First-principles data

Task: estimate the r²SCAN result for Al on B's site next to O on N's site in h-BN (P63/mmc) (at the measured lattice, charge -1, atom: O with 2 B at 1.43 Å and 1 Al at 1.91 Å, part of the defect).
Answer: QTAIM atomic charge of O in the ground state -1.68 e

Q: What does r²SCAN give for a defect pair of fluorine substituting for oxygen and aluminum substituting for scandium in cubic Sc2O3 (Ia-3) (-1 charge state, on the 6-fold coordinated Sc site (Sc–O = 2.12 Å))?
A: The Bader atomic charge at a single O site (distance to defect centre: 3.3 Å) is -1.39 e, the ⟨q_Bader⟩ over 2 O atoms at 3.4 Å from the defect centre is -1.39 e, the Bader atomic charge at a single O site (distance to defect centre: 3.6 Å) is -1.40 e, the Bader atomic charge at a single Sc site (distance to defect centre: 3.8 Å) is 2.06 e, the Bader atomic charge at a single Sc site (distance to defect centre: 3.9 Å) is 2.06 e and the Bader atomic charge at a single Sc site (distance to defect centre: 4.3 Å) is 1.95 e.